Calculated properties

RPBE on r2SCAN geometries run on vanadium nitride (P-6m2, No. 187), solute Zn atoms, rich limits from the elemental reference phases or the onset of spontaneous vacancy formation, neglecting secondary compound phases (remark: the same calculation in r2SCAN missed its lab check; a structure wasn't relaxed in its final electronic state; this route is in doubt) finished: activation energy for V-vacancy-mediated diffusion at equilibrium under V-rich conditions, referenced to the most stable site = 6.03 eV, equilibrium activation energy Q for diffusion via N vacancies in the V-rich limit, measured from its lowest-energy site = 5.22 eV, equilibrium activation energy Q for diffusion via V vacancies in the N-rich limit, measured from its lowest-energy site = 4.08 eV, activation energy for N-vacancy-mediated diffusion at equilibrium under N-rich conditions, referenced to the most stable site = 11.06 eV